A vacancy of O next to a vacancy of O in theta-Al2O3 in C2/m (charge +1, spin 1/2, on the O site with 3 Al at a mean 1.83 Å and the O site with 3 Al at a mean 1.79 Å, about C1 symmetry, nucleus: Al with 5 O at 1.83 to 1.96 Å, 3.23 Å from the atom with the most spin) was studied in HSE (remark: this charge is never the stable one; the isotropic part lacks core polarization), where its smallest-magnitude principal component of A(²⁷Al) equals 27.9 MHz, its intermediate-magnitude principal value of the ²⁷Al hyperfine tensor equals 28.1 MHz and its ²⁷Al principal hyperfine constant Aii (largest in magnitude) equals 38.1 MHz. A Ti-for-Al substitution neighboring a Zr-for-Al substitution in w-AlN (charge 0, spin 1, about Cs symmetry, nucleus: Al with 4 N at 1.88 to 1.92 Å, 3.0 Å from the atom with the most spin) was studied in HSE (remark: the ground state is unsure; the isotropic part lacks core polarization), where its smallest-magnitude principal component of A(²⁷Al) equals 8.34 MHz, its intermediate-magnitude principal value of the ²⁷Al hyperfine tensor equals 8.61 MHz and its ²⁷Al principal hyperfine constant Aii (largest in magnitude) equals 10.0 MHz.